Computed values

According to r2SCAN meta-GGA, the Co-Ni-Ga compound CoNi2Ga3 (P-3m1, trigonal) (NM calculation) has a formation enthalpy of -0.27 eV/atom.